At the the study of doping limits (r2SCAN, against HSE06's band edges) level, indium pyrosilicate (space group P2$_1$/c) shows a p-type doping limit above the valence-band top of 1.38 eV and a n-type doping limit below the conduction-band bottom of -0.70 eV.